Computed values

Ba3CaSn2O9 (barium calcium tin oxide) (space group P-3m1, trigonal)
functional: r2SCAN+D3(BJ)
DOS near EF (about ±0.4 eV): 0.815 states/eV per atom

Mg3La4Y intermetallic (space group P4/mmm, tetragonal)
functional: r2SCAN meta-GGA
lattice parameter a: 3.959 Å
unit cell dimension c: 16.66 Å
theoretical density: 4.562 g/cm3
average nearest-neighbor distance: 3.455 Å
minimum nearest-neighbour distance: 3.416 Å

Ti3Co2Ga3 intermetallic (space group P-62m, hexagonal), (10-10) surface, 11.4 Å thick film
functional: HSE06 hybrid DFT
remark: doubtful: it includes the strain energy of another functional's geometry
specific surface energy: 2.52 J/m^2

AgMnInTe3 (space group P1)
functional: r2SCAN+rVV10
calculated max. energy gap near EF: 0.843 eV
calculated energy separation between the highest filled and lowest empty states: 0.843 eV

Mg3BN3 (space group P4/mmm), Zn substituting for B, 1 in 8
functional: SOGGA
remark: doubtful
substitutional energy: 2.60 eV

In6P5As(100) (space group C2, monoclinic), 18.8 Å thick film
functional: r2SCAN meta-GGA
E_vac − E_VBM: 5.33 eV

ZrTa5Mo6 intermetallic (space group Immm, orthorhombic), (001) surface, 13.6 Å thick film
functional: r2SCAN+D3(BJ)+SOC
remark: doubtful: it includes the strain energy of another functional's geometry
specific surface energy: 3.37 J/m^2

Mg2CdZnO4 (space group Cm), (010) surface, 8.3 Å film
functional: HSE06 hybrid DFT
calculated VBM–CBM gap: 3.11 eV

Sr5InGe2 (strontium indium germanide) (space group Fmmm, orthorhombic), Al on the In site, 1 out of 4
functional: DFT (PBEsol)
DOS near EF (about ±0.4 eV): 0.765 states/eV per atom

Mg6ZnAl intermetallic (space group P-6m2, hexagonal)
functional: DFT (PBEsol)
DOS near EF (about ±0.4 eV): 0.382 states/eV per atom

ZrAg4 intermetallic (space group Immm, orthorhombic), (001) surface, 21.8 Å thick film
functional: HSE06 hybrid DFT
DOS near EF (about ±0.2 eV): 0.384 states/eV per atom

CoPd6Zn intermetallic (space group P4/mmm, tetragonal), neutral Co-on-Zn antisite defect, 32-atom supercell, elemental reference states
functional: PET-OMat-S (machine-learned potential)
E_form: 1.47 eV

PdAu6 intermetallic (space group P4/mmm, tetragonal)
functional: EAM (force field)
atomic volume: 17.9 A^3/atom

HfZrAsP (space group P-3m1), neutral P-on-As antisite, 32-atom cell, from the pure elements
functional: DFT (PBEsol)
E_form: -0.31 eV

Hf4Zr3Ti (space group Pmn21), Na substituting for Zr (site 1 of 2), 1 in 12
functional: HSE06 hybrid DFT
DOS near EF (about ±0.4 eV): 0.648 states/eV per atom

Bi2STeCl2 (space group Cm, monoclinic)
functional: HSE06+D3
calculated VBM–CBM gap: 1.63 eV

Sc2InN (scandium indium nitride) (space group P6_3/mmc, hexagonal)
functional: DFT (PBEsol)
atomic volume: 16.7 A^3/atom

MgAg3Zn3 intermetallic, (0001) slab, roughly 9 angstroms thick, using the ordered phase's crystallographic axes, outermost silver atoms replaced by gold
functional: HSE06 hybrid DFT
E_vac − EF: 4.55 eV

Ga3AlN2P2 (space group R3m), (11-20) surface, 7.0 Å film
functional: HSE06 hybrid DFT
EA: 3.97 eV

ZrTa2C3 (zirconium tantalum carbide) (space group I4/mmm, tetragonal), (001) surface, 13.5 Å thick film
functional: r2SCAN meta-GGA
specific surface energy: 1.75 J/m^2

Zn3SSeTe (space group Imm2, orthorhombic)
functional: Stillinger-Weber (force field)
lowest q = 0 optical phonon frequency ν_opt (minus sign if imaginary): 88.57 1/cm

La2Zn3Ge (space group Pmm2), Ag substituting for Zn (next to 2 Ge and 1 Zn), 1 in 12
functional: r2SCAN meta-GGA
DOS near EF (about ±0.4 eV): 0.744 states/eV per atom

Cd6SSe2Te3 (space group C222), Sb substituting for Se, 1 in 4
functional: DFT (PBEsol)
calculated energy separation between the highest filled and lowest empty states: 0.000 eV

BaAg2GeS4 (space group I222)
functional: optB86b-vdW
remark: doubtful: it includes the strain energy of another functional's geometry
ΔEf: -0.90 eV per atom